First-principles data

We ran r²SCAN on EuAg7TiV7O8F32 (P1) (remark: the magnetic order is undecided) and found that its total magnetic moment per atom is 0.12 μ_B/atom.